Simulation summary

enargite (Cu3AsS4), -1.5% biaxial strain in the (001) plane
functional: PET-MAD-S 1.6 (machine-learned potential)
strain energy per atom: 4.320 meV atom⁻¹
⟨σ∥⟩ (tension positive): -2.594 GPa

monoclinic BiSb3Se4Te2 in Pm, -3% biaxial strain in the (001) plane
functional: PBE+D3(BJ)
strain energy per atom: 13.90 meV atom⁻¹
⟨σ∥⟩ (tension positive): -2.618 GPa

monoclinic InScN2 in C2/m, +1.5% biaxial strain in the (001) plane
functional: MACE-MPA-0 (machine-learned potential)
strain energy per atom: 5.253 meV atom⁻¹
⟨σ∥⟩ (tension positive): 4.460 GPa

BP in P63/mmc, +1% uniaxial strain along [1-100], other dimensions held
functional: vdW-DF-cx
strain energy per atom: 1.996 meV atom⁻¹
uniaxial stress (+ tensile, − compressive): 4.030 GPa

tetragonal Pd4Ba2PAs3 in P4mm, -1% biaxial strain in the (110) plane
functional: PET-OMat-S (machine-learned potential)
strain energy per atom: 1.049 meV atom⁻¹
⟨σ∥⟩ (tension positive): -0.807 GPa

T′-phase CuLa2O4, +1.5% uniaxial strain along [100], other dimensions held
functional: PET-OMAD-S (machine-learned potential)
strain energy per atom: 2.660 meV atom⁻¹
uniaxial stress (+ tensile, − compressive): 3.851 GPa

orthorhombic MoW2O9 in Cmmm, -1.5% uniaxial strain along [010]
functional: PBEsol
strain energy per atom: 3.999 meV atom⁻¹
uniaxial stress (+ tensile, − compressive): -5.391 GPa

CoVO4 in Cmmm, +1% biaxial strain in the (010) plane, other dimensions held
functional: CHGNet 0.3.0 (machine-learned potential)
strain energy per atom: 1.774 meV atom⁻¹
⟨σ∥⟩ (tension positive): 2.821 GPa

tetragonal Ti5PbBa4O15 in P4/mmm, -1.5% uniaxial strain along [110], other dimensions held
functional: r2SCAN
strain energy per atom: 3.429 meV atom⁻¹
uniaxial stress (+ tensile, − compressive): -5.399 GPa

trigonal Zn3CdMg2O6 in P3m1, +2% biaxial strain in the (11-20) plane, other dimensions held
functional: MACE-MPA-0 (machine-learned potential)
strain energy per atom: 9.102 meV atom⁻¹
⟨σ∥⟩ (tension positive): 6.576 GPa

ScSbSeTe2 in R3m, -3% biaxial strain in the (0001) plane
functional: LDA
strain energy per atom: 15.31 meV atom⁻¹
⟨σ∥⟩ (tension positive): -3.071 GPa

monoclinic PbSrTl2I6 in C2/m, -3% biaxial strain in the (001) plane
functional: r2SCAN
strain energy per atom: 7.605 meV atom⁻¹
⟨σ∥⟩ (tension positive): -0.988 GPa

orthorhombic Li4Cl3Br in Cmmm, -2% uniaxial strain along [100]
functional: PBE
strain energy per atom: 1.463 meV atom⁻¹
uniaxial stress (+ tensile, − compressive): -1.092 GPa

trigonal NbSi7C8 in P3m1, +3% biaxial strain in the (0001) plane
functional: PBEsol
strain energy per atom: 31.17 meV atom⁻¹
⟨σ∥⟩ (tension positive): 14.62 GPa

trigonal LuLaO3 in P3m1, -0.8% uniaxial strain along [0001]
functional: SevenNet-l3i5+D3(BJ) (machine-learned potential)
strain energy per atom: 0.312 meV atom⁻¹
uniaxial stress (+ tensile, − compressive): -0.875 GPa

trigonal Al4Ga4P7As in P3m1, +0.5% uniaxial strain along [0001]
functional: GFN1-xTB (tight binding)
strain energy per atom: 0.224 meV atom⁻¹
uniaxial stress (+ tensile, − compressive): 0.648 GPa

orthorhombic PbTiBa2O6 in Amm2, -4.5% uniaxial strain along [100]
functional: PBEsol
strain energy per atom: 16.73 meV atom⁻¹
uniaxial stress (+ tensile, − compressive): -7.897 GPa

orthorhombic Ge3Si2C in Imm2, +1.5% uniaxial strain along [001]
functional: SevenNet-0 (machine-learned potential)
strain energy per atom: 0.770 meV atom⁻¹
uniaxial stress (+ tensile, − compressive): 0.899 GPa

monoclinic Cu2Co3 in C2/m, -0.8% biaxial strain in the (100) plane
functional: MEAM (force field)
strain energy per atom: 1.049 meV atom⁻¹
⟨σ∥⟩ (tension positive): -1.840 GPa

galena (PbS), +1.5% uniaxial strain along [110]
functional: PBE
strain energy per atom: 1.134 meV atom⁻¹
uniaxial stress (+ tensile, − compressive): 0.923 GPa

trigonal MoWN2 in P3m1, +3.6% uniaxial strain along [11-20], other dimensions held
functional: PET-OMAD-S (machine-learned potential)
strain energy per atom: 20.71 meV atom⁻¹
uniaxial stress (+ tensile, − compressive): 18.12 GPa

orthorhombic FeCu2GeS4 in Fmm2, +4.5% shear strain between [010] and [001]
functional: SevenNet-l3i5 (machine-learned potential)
strain energy per atom: 3.748 meV atom⁻¹
shear component of the stress tensor: 1.429 GPa

orthorhombic TiWSi2 in Pmm2, -1% biaxial strain in the (001) plane
functional: PET-MAD-S 1.6 (machine-learned potential)
strain energy per atom: 1.996 meV atom⁻¹
⟨σ∥⟩ (tension positive): -2.175 GPa

monoclinic CrNaO2 in C2/m, +1.12% shear strain between [010] and [001]
functional: MACE-MPA-0+D3(BJ) (machine-learned potential)
strain energy per atom: 0.259 meV atom⁻¹
shear component of the stress tensor: 0.700 GPa